Calculated properties

intermetallic Rh₇Sn (space group No. 225), Si-on-Sn substitution, substitution level 1/4 by r2SCAN -> density of states within about 0.4 eV of the Fermi level 1.030 states/eV per atom
barium palladium copper antimonide (Ba₂PdCu₃Sb₄) (space group No. 115) by PBEsol (remark: doubtful) -> density of states within about 0.4 eV of the Fermi level 0.369 states/eV per atom
intermetallic GaAl₅ (space group No. 187), In-on-Ga substitution, substitution level 1/4 by r2SCAN+D3(BJ) -> density of states within about 0.4 eV of the Fermi level 0.348 states/eV per atom
Zr₂NiAsP (space group No. 194) by MVS -> density of states within about 0.4 eV of the Fermi level 0.261 states/eV per atom
AlB2-type manganese diboride, Zn-on-Mn substitution, substitution level 1/8 by PBEsol+SOC -> density of states within about 0.4 eV of the Fermi level 0.299 states/eV per atom, net spin moment of the cell 3.827 μB, largest spin moment on one atom 2.681 μB, largest orbital moment on one atom, in size 0.009 μB
thallium copper fluoride (TlCuF₃) (space group No. 140) by r2SCAN+SOC -> density of states within about 0.4 eV of the Fermi level 0.271 states/eV per atom
intermetallic Ta₅Ru₆Cu (space group No. 71), neutral missing Ru atom (14-fold site), periodic cell with 24 atoms by HSE06 -> density of states within about 0.4 eV of the Fermi level 0.235 states/eV per atom
IrCoZn6 (space group Pmm2), neutral Zn vacancy (site 2 of 4), 32-atom cell by v2-sregTM -> density of states within about 0.4 eV of the Fermi level 0.434 states/eV per atom
inverse Heusler Fe₂CoGe by r2SCAN+rVV10 -> density of states within about 0.4 eV of the Fermi level 0.608 states/eV per atom, spin polarisation near the Fermi level -30.80 %, largest spin moment on one atom 2.845 μB
intermetallic Mg₂Rh₂Al (space group No. 127), Cd-on-Mg substitution, substitution level 1/12 by HSE06 -> density of states within about 0.4 eV of the Fermi level 0.204 states/eV per atom
TiIrPt2 (space group P4/mmm), Ag substituting for Pt, 1 in 16 by r2SCAN -> density of states within about 0.4 eV of the Fermi level 0.473 states/eV per atom
dysprosium ruthenium boride (DyRu₃B₂) (space group No. 191), C-on-B substitution, substitution level 1/12 by PBEsol -> density of states within about 0.4 eV of the Fermi level 1.315 states/eV per atom, spin polarisation near the Fermi level -52.99 %, net spin moment of the cell 30.11 μB, largest spin moment on one atom 4.820 μB
lanthanum rhodium antimonide (La₆RhSb₂) (space group No. 157), neutral missing Sb atom, periodic cell with 27 atoms by HSE06 -> density of states within about 0.4 eV of the Fermi level 0.989 states/eV per atom
intermetallic Zr₂Ir₃Ni₃ (space group No. 47) by vdW-DF3-opt2 -> density of states within about 0.4 eV of the Fermi level 0.813 states/eV per atom
Pd2Si (space group P31m), As substituting for Si (site 2 of 2), 1 in 9 by r2SCAN+SOC -> density of states within about 0.4 eV of the Fermi level 0.193 states/eV per atom
D022 niobium trialuminide, Na-on-Al substitution (site 2 of 2), with 2.08% sodium by r2SCAN+SOC -> density of states within about 0.4 eV of the Fermi level 0.222 states/eV per atom
Ti₆CO₂ (space group No. 162), neutral missing O atom, periodic cell with 27 atoms by PBEsol -> density of states within about 0.4 eV of the Fermi level 0.824 states/eV per atom
tantalum niobium molybdenum sulfide (TaNb₂MoS₈) (space group No. 25), neutral missing S atom (site 3 of 4), periodic cell with 24 atoms by rVV10 (remark: doubtful: the average over energy may be far from the value at the Fermi level itself, and can even change the other way) -> density of states within about 0.4 eV of the Fermi level 0.563 states/eV per atom
MoWSi2Ge2 (space group Cmmm) by HSE06 -> density of states within about 0.4 eV of the Fermi level 0.083 states/eV per atom
intermetallic Fe₂CoPd (space group No. 123) by r2SCAN -> density of states within about 0.4 eV of the Fermi level 0.563 states/eV per atom, spin polarisation near the Fermi level -58.14 %, largest spin moment on one atom 3.222 μB
intermetallic Hf₃Rh₂In₃ (space group No. 157), neutral missing In atom, periodic cell with 48 atoms by r2SCAN-L -> density of states within about 0.4 eV of the Fermi level 0.484 states/eV per atom
NbIr (space group P4/mmm) by HSE03 -> density of states within about 0.4 eV of the Fermi level 0.720 states/eV per atom
intermetallic Ti₂Ru₄PtAl₃ (space group No. 8), Ga-on-Al substitution (next to 3 Al, 8 Ru and 3 Ti), substitution level 1/9 by HSE06 -> density of states within about 0.4 eV of the Fermi level 0.265 states/eV per atom
intermetallic Co₂Pt₂PdNi (space group No. 99), Ru-on-Co substitution (next to 4 Co and 8 Pt), with 12.5% ruthenium by MS1 -> density of states within about 0.4 eV of the Fermi level 0.738 states/eV per atom, spin polarisation near the Fermi level -38.95 %, net spin moment of the cell 20.79 μB, largest spin moment on one atom 2.132 μB